Q: What does r2SCAN+D4 give for (As4S4)2(SCl2) (space group P1)?
A: The theoretical minimum vertical gap between the valence and conduction bands is 1.61 eV.

Task: estimate the HSE06 result for orthorhombic MgGeP2 (magnesium germanium diphosphide) (space group Pna21).
Answer: theoretical minimum vertical gap between the valence and conduction bands 2.38 eV
Measurements on MgGeP2 (sphalerite, F-43m) find a band gap of 2.0 eV.

Task: estimate the HSE06 result for orthorhombic FeB2 (iron diboride) (space group Pnma).
Answer: theoretical minimum vertical gap between the valence and conduction bands 1.41 eV

Task: estimate the HSEsol result for RbTaBr6 (space group F-43m).
Answer: theoretical minimum vertical gap between the valence and conduction bands 2.84 eV, theoretical electronic band gap E_g with SOC included 2.67 eV, crystallographic density D_x 4.24 g cm⁻³ and ΔE vs. competing phases -37 meV/atom

Task: estimate the HSE06 result for tetragonal Ba4XeF14 (space group I4/m).
Answer: theoretical minimum vertical gap between the valence and conduction bands 4.16 eV and crystallographic density D_x 5.33 g cm⁻³

Task: estimate the HSE06 result for rhombohedral BiB2O3F3 (space group R3).
Answer: theoretical minimum vertical gap between the valence and conduction bands 6.84 eV, crystallographic density D_x 5.51 g cm⁻³ and ΔE vs. competing phases 61 meV/atom

Q: What does HSE06 give for trigonal K2ThI6 (space group P-31m)?
A: The theoretical minimum vertical gap between the valence and conduction bands is 4.39 eV.

Q: What does r2SCAN give for trigonal GaTeI (space group P3m1)?
A: The theoretical minimum vertical gap between the valence and conduction bands is 1.19 eV.

Task: estimate the r2SCAN result for orthorhombic RbAg3O2 (space group Cmme).
Answer: theoretical minimum vertical gap between the valence and conduction bands 1.64 eV

Task: estimate the HSE06 result for orthorhombic KY2CuSe4 (space group Cmcm).
Answer: theoretical minimum vertical gap between the valence and conduction bands 1.92 eV

Task: estimate the r2SCANh result for tetragonal SrLu2Al2O7 (space group I4/mmm).
Answer: theoretical minimum vertical gap between the valence and conduction bands 6.24 eV, crystallographic density D_x 7.76 g cm⁻³ and ΔE vs. competing phases 34 meV/atom

Task: estimate the HSE06 result for tetragonal Cs2(N3)Br (space group I4/mmm).
Answer: theoretical minimum vertical gap between the valence and conduction bands 5.35 eV

Task: estimate the PBEsol result for NiMnTiO4 (space group Imma).
Answer: theoretical minimum vertical gap between the valence and conduction bands 0.44 eV

Q: What does PBE give for Cs2Te (space group Fm-3m)?
A: The theoretical minimum vertical gap between the valence and conduction bands is 2.23 eV.
Experimentally, Cs2Te (Pnma) has a band gap of 3.3 eV.

Q: What does r2SCAN give for Sr2CuTaO6 (space group I4/m)?
A: The theoretical minimum vertical gap between the valence and conduction bands is 1.30 eV.

Task: estimate the r2SCAN+U result for MnHfF6 (space group Fm-3m).
Answer: theoretical minimum vertical gap between the valence and conduction bands 5.19 eV

Task: estimate the HSE06 result for orthorhombic Rb2AgTaTe4 (space group Fddd).
Answer: theoretical minimum vertical gap between the valence and conduction bands 2.16 eV

Q: What does HSE06 give for BaCO3 (space group R3m)?
A: The theoretical minimum vertical gap between the valence and conduction bands is 6.82 eV.

Task: estimate the HSE06 result for rock-salt SrO (space group Fm-3m).
Answer: theoretical minimum vertical gap between the valence and conduction bands 4.89 eV
When it is measured, the smallest direct gap is 5.79 eV (NaCl type, single crystal, 2 K, direct gap at X point).

Q: What does HSE06 give for RbAg3Te2 (space group C2/m)?
A: The theoretical minimum vertical gap between the valence and conduction bands is 1.01 eV.

Task: estimate the HSE06 result for tetragonal CsIn3As2Te2 (space group I-4m2).
Answer: theoretical minimum vertical gap between the valence and conduction bands 0.95 eV

Q: What does HSE06 give for orthorhombic K2S2O7 (potassium pyrosulphate) (space group Imm2)?
A: The theoretical minimum vertical gap between the valence and conduction bands is 7.07 eV.

Q: What does r2SCAN0 give for trigonal Rb2SnF6 (rubidium hexafluorostannate(IV)) (space group P-3m1)?
A: The theoretical minimum vertical gap between the valence and conduction bands is 9.51 eV, the crystallographic density D_x is 4.49 g cm⁻³ and the ΔE vs. competing phases is -71 meV/atom.

Task: estimate the HSE06 result for CuAlO2 (space group P42/mmc).
Answer: theoretical minimum vertical gap between the valence and conduction bands 4.17 eV